DFT results

| Compound | Case | Functional | Remark | Lower bound on log10 of the ratio of uptake rates, Mo(110) to Si3N4, at 250 °C | Lower bound on log10 of the ratio of uptake rates, Mo(110) to Si3N4, at 400 °C | Lower bound on log10 of the ratio of uptake rates, Mo(110) to Si3N4, at 550 °C | Upper bound for the uptake rate on Mo(110) relative to that on Si3N4, as log10, at 250 °C | Upper bound for the uptake rate on Mo(110) relative to that on Si3N4, as log10, at 400 °C | Upper bound for the uptake rate on Mo(110) relative to that on Si3N4, as log10, at 550 °C |
|---|---|---|---|---|---|---|---|---|---|
| bare Mo(110) versus amorphous Si3N4 with 4.3 NH2 and 4.3 NH per nm² | initial uptake of MoO2Cl2 after the inhibitor benzotriazole (100 Pa; a full layer wherever it stays), precursor at 10 Pa | transition-state theory on r2SCAN+rVV10 (no better than guessing on published processes) | this method missed its lab check on sticking probabilities; first steps on ideal surfaces, not a film's selectivity; one patch of a glass that a learned potential made; the limits are for a further step that takes 1 s or no time; the slab has a lower form; this approach missed its lab check on selectivity; uptake on Mo(110) may be too high; uptake on Si3N4 may be too high | 12.2 | 10.5 | 9.4 | 13.8 | 11.8 | 10.4 |